First-principles data

According to ωB97M-V//ωB97X-D3(BJ), the gas-phase dissociation YCl2(OtBu)⁻ → YCl2⁻ + OtBu (remark: not checked against measurements) has a D(0 K) of 4.60 eV.
According to r2SCAN, Sn impurity in tantalum(III) nitride (No. 187) (Δμ_i ≤ 0 and vacancy E_f ≥ 0 as the only bounds on the rich limits, no limits from other compounds) (remark: not checked against measurements; this route is in doubt) has an activation energy for interstitial diffusion at equilibrium under Ta-rich conditions, referenced to the most stable site of 14.16 eV and an activation energy for interstitial diffusion at equilibrium under N-rich conditions, referenced to the most stable site of 16.82 eV.
At the rev-vdW-DF2//r²SCAN+rVV10 level, α-quartz SiO2(10-10) with 7.6 vicinal silanols per nm², after adsorbing 0.8 HCl per nm² (1.31 nm² cell) shows a ΔE_vac vs. the unmodified surface (referenced to the potential deep in the slab) of 0.14 eV.
At the RPBE level, MoCo₂B₄ (No. 71) (remark: not checked against measurements) shows an electron-phonon coupling strength λ of 0.175, a transport electron-phonon coupling constant λ_tr along a of 0.166, a transport e-ph coupling strength in the b direction, λ_tr,b of 0.205, a λ_tr along the c axis of 0.174 and an ω_log of 33.2 meV.
At the r²SCAN molecular dynamics level, one impact of a neutral 25 eV Ar atom on Si(100)-(2×1), with one H on each dimer atom, after adding 5.1 HF per nm² (normal incidence, impact parameters 1.55 Å to F (0.4 Å above the surface) and 1.44 Å to Si (0.5 Å below), slab at 0 K, depth measured from the topmost host atom, positive inward) (remark: one trajectory, not a mean) shows a substrate kinetic energy E_k at 32.3 fs of 3.77 eV, a substrate kinetic energy E_k at 39.9 fs of 4.97 eV, a substrate kinetic energy E_k at 93.1 fs of 8.94 eV, a substrate kinetic energy E_k at 201.8 fs of 7.67 eV, a substrate kinetic energy E_k at 327.3 fs of 8.89 eV and a substrate kinetic energy E_k at 423.6 fs of 9.15 eV.
At the r²SCAN+rVV10 level, the band of the bend of CH bonded to two C and Ir (the 2nd highest in wavenumber of 5 such; one mode per cell) at the reacting site after the step RuCp2 → Ru(C5H5)* + C5H5* on clean Ir(111) surface (1.0 nm² surface cell) (remark: such values missed their lab check in r2SCAN+rVV10; the product may have lower forms) shows a vibrational frequency in the harmonic approximation of 1254 cm⁻¹ and a harmonic band position after H → D exchange of 977 cm⁻¹.
At the rev-vdW-DF2 level, adsorbed HCN on the aluminum-terminated (001) surface of θ-phase CuAl₂ precovered by 8.2 nitrogen atoms per square nanometer (supercell area of 1.46 nm²) (remark: the surface itself rearranges; the layer rearranges into a higher form than its reference, and a lower one may exist; the layer has a lower arrangement that the search missed; the search may have missed a lower arrangement of the layer; may include a further rebuilding of the surface) shows a shortest C–Al bond length between adsorbate and surface of 1.97 angstrom, a shortest N–Al bond length between adsorbate and surface of 1.86 angstrom, an intra-adsorbate C–H bond length of 1.11 angstrom and an intra-adsorbate C–N bond length of 1.32 angstrom.
According to HSE06 on r²SCAN geometries, a Ga atom (bonded to 4 O; 3.55 Å from the defect) at an O vacancy holding one H (charge -1; as H on metal; the missing O was bonded to 2 Ga and 1 Zn; nearest metals Ga at 1.7 Å, Ga at 2.0 Å, Zn at 2.2 Å, Ga at 3.6 Å and Ga at 3.6 Å) in amorphous oxide of Ga and Zn in the atomic ratio 1:1 (remark: such values missed their lab check; a learned potential made the glass; metals trap two of the electrons) has a gallium-71 quadrupolar coupling C_Q of -22.7 MHz.
According to PBE0-D3(BJ)//ωB97X-D3(BJ), the gas-phase proton-transfer reaction SnCl₂I₂ + HI → SnClI₃ + HCl (remark: the same calculation in ωB97M-V missed its lab check on activation energies) has an enthalpy of activation at 298 K (singlet pathway, from separated reactants) of 53.5 kJ/mol.
At the r²SCAN on HSE06 geometries level, Mo_Ti in rutile (titanium(IV) oxide) (charge +1, spin 1/2, about Cs symmetry, nucleus: O with 3 Ti at 1.95 Å, 5.44 Å from the atom with the most spin, mean of 2 alike) (remark: its structure isn't quite that of the measured centre) shows a nuclear quadrupole coupling constant of ¹⁷O of 1.31 MHz and a Voronoi atomic spin population ρ of 0.000 electrons.
According to r²SCAN ΔSCF on r²SCAN+rVV10 geometries, a surface O atom (bonded to O and 3 Hf; 2.4 Å below the adsorbate-free surface's top heavy atom; one of 2 alike) beside reacted F2 (split into 2 × F (on Hf)) on hydroxylated (1̄11) surface of monoclinic HfO₂ (2.3 terminal OH/nm², 2.3 bridging OH/nm², 2.3 H₂O/nm²) (coverage 0.76 × 10¹⁴ cm⁻²) (remark: its lab check passed, but had no case like this; other products may be lower; less sure, as electrons probably drifted into a level that the hole pulls down) has a BE(O 1s) relative to E_vac of the surface prior to adsorption (single-line experimental calibration) of 536.94 eV, an O 1s chemical shift referenced to the substrate's own O 1s line of 2.20 eV and a final-state term of ΔE_B(O 1s) relative to the substrate peak of 0.05 eV.
According to r²SCAN with HSE06 band edges, Ni on Si's site in zinc-blende GeSi (F-43m) (remark: unreliable, as a larger cell changes the relaxation energy greatly; this method missed its lab check on levels) has a reorganization energy for hole capture by the q = -1 defect of 0.13 eV.
According to rev-vdW-DF2, the band of the Pt-C stretch of CH3 bonded to two Mo and Pt (mixed with the Pt-C stretch of CH3 bonded to Pt; one mode per cell) at the reacting site after the step Pt(MeCp)Me3 → Pt(MeCp)Me2* + Me* on clean Mo(110) surface (1.1 nm² surface cell) (remark: not checked against measurements; other bonds also changed, which the equation doesn't show; the product may have lower forms) has an integrated IR absorption intensity per cell, polarised along the surface normal of 0.9 km/mol.
At the ωB97X-D3(BJ) level, gas-phase silyl group transfer between RuF₅ and Si₂Cl₆ producing Ru(SiCl₃)F₄ and SiCl₃F shows an interatomic distance R(Si-F) of the newly created bond in the second product of 1.58 angstrom, a Mayer's bond order for the new silicon-fluorine bond in the second-listed product of 1.18 and a Si Hirshfeld charge (product 2) of 0.42 e.
According to r2SCAN, In on Ga's site next to Zr on Ga's site in β-Ga2O3 (C2/m) (charge +1, on the Ga site with 6 O at 1.94 to 2.07 Å) has an O Bader charge (mean of 2 atoms, 3.4 Å from defect centre) of -1.29 e, a Ga Bader charge (mean of 2 atoms, 4.1 Å from defect centre) of 2.00 e, a Bader charge on a single Ga atom at 4.2 Å from the defect centre of 1.92 e, a Bader charge on a single O atom at 4.7 Å from the defect centre of -1.30 e and a Bader charge on a single Ga atom at 4.8 Å from the defect centre of 1.91 e.
According to r2SCAN, the 24 In atoms in a-In–Ga–Zn–O with cation ratio In:Ga:Zn = 2:1:3 (defect-free, melt-quenched sample 7) (remark: such values missed their lab check, which had only other elements; a learned potential made the glass) has an overall mean magnitude of the ¹¹⁵In NMR quadrupolar coupling C_Q of 207 MHz, a mean absolute ¹¹⁵In quadrupolar coupling constant C_Q over the 13 sites coordinated by 5 O atoms of 224 MHz and a mean absolute ¹¹⁵In quadrupolar coupling constant C_Q over the 11 sites coordinated by 6 O atoms of 187 MHz.
At the PBEsol level, iridium atoms randomly occupying nickel lattice sites in nickel monoaluminide (No. 221) (6% of Ni sites, equivalent to 2.8 per 100 total lattice sites) shows an rms displacement u_rms of atoms from their lattice sites of 0.04 angstrom and a maximum principal strain relative to the perfect crystal at equal volume, in any cell, ±2 percentage points of 0.2 %.
According to r²SCAN on HSE06 geometries, the Si_Y-N_O associate in cubic yttrium sesquioxide (charge +3, spin 1/2, on the Y site with 6 O at a mean 2.28 Å, about C1 symmetry, nucleus: N with 1 O at 1.38 Å, 1 Si at 1.81 Å and 1 Y at 2.48 Å, part of the defect and with the most spin) has a ¹⁴N nuclear quadrupole coupling constant of -5.49 MHz and a Voronoi atomic spin population ρ of 0.726 electrons.
According to r²SCAN+rVV10, antipolar orthorhombic (Pbca) ZrO2 with Zn on 3.12% of the cation sites and compensating vacancies on 1.56% of the O sites (clamped to the polar phase's (001) plane at +2% biaxial strain, in its own lowest orientation, one quasi-random Zr31ZnO63 cell) has a Bader charge of Zn (average) of 1.37 e, a Bader charge of Zr (average) of 2.69 e and a Bader charge of O (average) of -1.34 e.
According to r²SCAN ΔSCF, an O atom (neighbours Ga at 1.81 Å (which has 4 O), In at 2.01 Å (5 O), Zn at 2.48 Å (5 O)) in a-In–Ga–Zn–O with cation ratio In:Ga:Zn = 1:2:1 (defect-free, melt-quenched sample 6) (remark: not checked against measurements; a learned potential made the glass) has a ΔBE(O 1s) relative to the O mean in the defect-free film of -0.61 eV.
At the HSE06 on r²SCAN geometries level, an O atom (neighbours Ga at 1.86 Å (which has 3 O), Ga at 1.89 Å (4 O), Ga at 1.93 Å (4 O); 3.22 Å from the defect) at an O vacancy with one H 3.0 Å away (charge 0; as a hydroxyl; the missing O was bonded to 1 In and 2 Ga; the metals nearest to the vacant site are Ga at 1.4 Å, In at 1.7 Å, Ga at 1.7 Å, Ga at 3.3 Å and Ga at 3.4 Å) in a-In–Ga–Zn–O with cation ratio In:Ga:Zn = 1:4:1 (remark: a learned potential made the glass; it may ionize in a larger cell) shows a s-channel spin population in the atom's projector augmented-wave sphere of 0.013 electrons and a p-projected spin density integrated over the atomic PAW sphere of 0.032 electrons.
At the r2SCAN level, the Si_Ge-Si_Ge associate in alpha-quartz germanium(IV) oxide (charge 0, C1 symmetry, atom: the other of the defect's two Si, with 4 O as neighbours) shows a highest local vibrational mode (LVM) frequency with only this atom allowed to move of 692 cm⁻¹, an Einstein wavenumber along the intermediate principal axis (all other atoms fixed) of 656 cm⁻¹ and an Einstein-oscillator wavenumber ν̃_E for one atom vibrating along its axis of smallest force constant in an otherwise rigid lattice of 644 cm⁻¹.
According to HSE06 (relaxed in HSE06), Cl occupying the oxygen site in a-In₂O₃ (O site originally coordinated by four In atoms at 2.10, 2.18, 2.21 and 2.22 Å) (remark: a learned potential made the glass; not checked against measurements; one site in one model; includes a lasting rearrangement of the glass) has a V_O filling energy per ½Cl₂ (charge +2 vacant, +1 occupied, ε_F at the CBM, negative if energy is released) of -0.98 eV.
At the PBEsol level, the band of the bend of NH bonded to Ru and Si (the lower in wavenumber of 2 such; one mode per cell) at the reacting site after the step N-H* + RuCp2 → N-Ru(C5H5)* + CpH on β-Si₃N₄(0001) with 6.0 NH₂/nm² and 6.0 NH/nm² (1.5 nm² surface cell) (remark: not checked against measurements; the product may have lower forms; less sure, as it couples to atoms that were held) shows an integrated IR absorption intensity per cell, polarised along the surface normal of 0.0 km/mol.
At the LAK on r²SCAN geometries level, a Ga atom (bonded to 4 O; 3.62 Å from the defect) at an O vacancy (charge +2; the missing O was bonded to 3 Ga; nearest metals Ga at 2.0 Å, Ga at 2.1 Å, Ga at 2.7 Å, Ga at 2.9 Å and Ga at 3.3 Å) in amorphous Ga-Zn oxide (Ga:Zn = 5:1) (remark: such values missed their lab check; a learned potential made the glass; includes a lasting rearrangement of the glass) shows a gallium-71 quadrupolar coupling C_Q of 20.5 MHz.
According to harmonic transition-state theory on RPBE//rev-vdW-DF2, the reaction SiHF2* → SiF2* + H* on Pt(111) (remark: the saddle is mainly another motion than the bond's breaking) has a log10(k_f/s⁻¹) at 200 °C of 11.5, a log10(k_f/s⁻¹) at 300 °C of 11.7, a log10(k_f/s⁻¹) at 400 °C of 11.7 and a log10 of the backward rate constant in site⁻¹ s⁻¹ at 300 °C and unit coverages of 3.4.
According to PBE0-D3(BJ)/SMD//B3LYP-D4, the aqueous oxidation of the Si-Ge bond of SiH2-Ge on an edge of a ten-atom cage cut from silicon and capped with H, as on a (100) face, with Si elsewhere (a cluster model of SiGe) by HO2⁻ (3 further explicit waters, etchant at 1 mol/L, multistep oxidation) (remark: this method missed its lab check; ωB97M-V's barriers for Ge and SiGe are far above those from measured etch rates) has a ΔG‡(25 °C, largest rise from reactants or any earlier minimum) of 47.0 kJ/mol and a common logarithm of the transition-state theory (TST) rate per bond per second in 1 molar etchant at 25 °C of 4.6.
According to RPBE on r²SCAN geometries, In diffusion via vacancies in tungsten hemicarbide (No. 162) (substitutional on the W site, paired with V_W) (remark: not checked against measurements; the host rearranges differently round the pair and the lone vacancy) has an E_b(solute–vacancy), with E_b > 0 for attraction of 0.89 eV.
At the G0W0@ωB97X-D3(BJ)//ωB97X-D3(BJ) level, gaseous HfF2(OH)2 (name: difluorodihydroxohafnium) (remark: not checked against measurements) shows an IE of occupied level 1, numbered from the top with degenerate levels merged of 12.5 eV, an IE of occupied level 2, numbered from the top with degenerate levels merged of 12.7 eV, an IE of occupied level 3, numbered from the top with degenerate levels merged of 13.0 eV, an IE of occupied level 4, numbered from the top with degenerate levels merged of 14.3 eV, an IE of occupied level 5, numbered from the top with degenerate levels merged of 14.8 eV and an IE of occupied level 6, numbered from the top with degenerate levels merged of 14.9 eV.
At the rev-vdW-DF2//r²SCAN+rVV10 level, the etch step (*Ge)(*GeH)2Ge• + SF4(g) → (*Ge)(*GeH)2GeF + SF3(g) (the dangling bond taking F from SF4) on Ge(110), with one H on each top Ge atom (1.36 nm² cell) (remark: r2SCAN+rVV10 missed its lab check on barriers; semilocal DFT tends to lower or remove radicals' barriers) shows an E_a (from the adsorbed state) of 0.33 eV, a saddle-point energy relative to the separated-reactant asymptote of -0.06 eV, an activation energy of the reverse reaction starting from the adsorbed products of 0.96 eV and an overall E_a (max. rise from any state to a later one, incl. desorption) of 0.33 eV.
At the ωB97M-V//ωB97X-D3(BJ) level, Fe(CO)₃(PF₃)⁺ formation via neutral loss of CO from Fe(CO)₄(PF₃)⁺ in the gas phase (remark: not checked against measurements; far from the other functionals; the double hybrid and the other functionals disagree; a ground state's spin is unsure) shows a D(0 K) of 1.11 eV.
According to r²SCAN+rVV10, a Cl atom (in Cl4Ta; bonded to Ta, and to Rh of the surface; one of 3 alike) of the adsorbed product of the step TaCl5 → TaCl4* + Cl* on clean Rh(111) surface (coverage 1.01 × 10¹⁴ cm⁻²) (remark: the product may have lower forms) has an internuclear distance of the chlorine-tantalum bond of 2.45 angstrom, a Cl–Rh(surf) bond length of 2.44 angstrom and a height above the topmost non-hydrogen atom of the adsorbate-free surface of 2.5 angstrom.